Computed values

- ZnAl3 (P-6m2): hybrid DFT (HSE06) E_f 0.06 eV/atom
- GaBNSb (Pmc21): DFT (LDA) E_f -0.14 eV/atom